Computed values

1. HgRbF (space group P4/nmm): r2SCAN+rVV10 electron density-of-states effective mass 1.1 m0, conduction band effective density of states Nc at room temperature 2.7e+19 per cm³, gap to the next-higher conduction band 0.00 eV, valence-band hole effective mass 1.0 m0, density of states effective mass of holes 2.9 m0, effective DOS Nv (T = 300 K) 1.3e+20 per cm³
2. C₉H₁₆O₅Si₂ (space group C2/c): r2SCAN+rVV10 ΔEf -0.6 eV per atom